Calculated properties

| formula | space group | functional | result |
|---|---|---|---|
| La3AsN | C2/m | r2SCAN+rVV10 | quadrupole coupling size (N) 0.713 MHz; highest NQR line (N) 0.670 MHz |
| GeIrTe4 | C2/m | r2SCAN+rVV10 | quadrupole coupling size (Ir) 152 MHz; highest NQR line (Ir) 80.6 MHz |
| Sc3IrGa3Si2 | P-62m | r2SCAN | quadrupole coupling size (Ir) 115 MHz; highest NQR line (Ir) 57.4 MHz |
| La3IrAl3Sn2 | P-62m | r2SCAN | quadrupole coupling size (Ir) 42.3 MHz; highest NQR line (Ir) 21.1 MHz |
| K3Sr2OsO6 | C2/m | r2SCAN | quadrupole coupling size (Os) 19.9 MHz; highest NQR line (Os) 10.5 MHz |
| Gd2Au2Sn | P4/mbm | r2SCAN | quadrupole coupling size (Au) 185 MHz; highest NQR line (Au) 107 MHz |
| KAuZrSe3 | P21/m | r2SCAN+rVV10 | quadrupole coupling size (Au) 92.3 MHz; highest NQR line (Au) 47.6 MHz |
| K2AuAlCl6 | C2 | r2SCAN+rVV10 | quadrupole coupling size (Au) 559 MHz; highest NQR line (Au) 280 MHz |
| BaAu2AsSe4 | I222 | r2SCAN+rVV10 | quadrupole coupling size (Au) 502 MHz; highest NQR line (Au) 251 MHz |
| La2Ir2Cu | Immm | r2SCAN | quadrupole coupling size (Ir) 765 MHz; highest NQR line (Ir) 408 MHz |
| BiU2O2 | I4/mmm | r2SCAN | quadrupole coupling size (O) 0.174 MHz; highest NQR line (O) 0.047 MHz |
| MgRh2IrB | P4/mmm | r2SCAN | quadrupole coupling size (B) 0.336 MHz; highest NQR line (B) 0.168 MHz |
| MgZr4Co2In4 | P2/m | r2SCAN | quadrupole coupling size (Co) 77.6 MHz; highest NQR line (Co) 16.2 MHz |
| GdAu2Si2 | I4/mmm | r2SCAN | quadrupole coupling size (Au) 165 MHz; highest NQR line (Au) 82.6 MHz; field gradient Vzz (Si) 0.16 ×10²¹ V/m²; field gradient's asymmetry (Si) 0.35 |
| BaAu2Al2 | I4/mmm | r2SCAN | quadrupole coupling size (Au) 54.6 MHz; highest NQR line (Au) 27.3 MHz |
| CaAuIn4 | Cmcm | r2SCAN | quadrupole coupling size (Au) 46.3 MHz; highest NQR line (Au) 23.7 MHz |
| K2IrTe3O12 | C2/m | r2SCAN | quadrupole coupling size (Ir) 445 MHz; highest NQR line (Ir) 244 MHz |
| K2HgSnSe4 | I-42m | r2SCAN+rVV10 | quadrupole coupling size (Hg) 98.1 MHz; highest NQR line (Hg) 49.1 MHz |
| La2IrAu | P21/m | r2SCAN | quadrupole coupling size (Au) 315 MHz; highest NQR line (Au) 173 MHz |
| Pd2AuTe4 | C2/m | r2SCAN+rVV10 | quadrupole coupling size (Au) 80.6 MHz; highest NQR line (Au) 43.9 MHz |
| CaIrF6 | C2/m | r2SCAN | quadrupole coupling size (Ir) 919 MHz; highest NQR line (Ir) 459 MHz |
| C12H16AuNS | P-1 | r2SCAN+rVV10 | quadrupole coupling size (Au) 1017 MHz; highest NQR line (Au) 512 MHz |
| EuAu2Ge2 | I4/mmm | r2SCAN | quadrupole coupling size (Au) 67.6 MHz; highest NQR line (Au) 33.8 MHz |
| Ba2PdPt4Sn3 | P-4m2 | r2SCAN | quadrupole coupling size (Pd) 8.48 MHz; highest NQR line (Pd) 2.54 MHz |